Calculated properties

Formula, Space group, Case, Theory, Result
tantalum disilicide, P6_222, "C40 structure, uniaxial tension along [0001], all other stress components relaxed", r²SCAN, length of the most stretched Si–Si bond at 12.5% tensile strain 2.786 Å; length of the most stretched Si–Si bond at 15% tensile strain 2.834 Å
titanium disilicide, P6_222, "C40 structure, uniaxial tension along [2-1-10], all other stress components relaxed", r²SCAN, length of the most stretched Si–Si bond at 0% tensile strain 2.760 Å; length of the most stretched Si–Si bond at 1% tensile strain 2.785 Å; length of the most stretched Si–Si bond at 2.5% tensile strain 2.825 Å; length of the most stretched Si–Si bond at 5% tensile strain 2.894 Å; length of the most stretched Si–Si bond at 7.5% tensile strain 2.967 Å; length of the most stretched Si–Si bond at 10% tensile strain 3.050 Å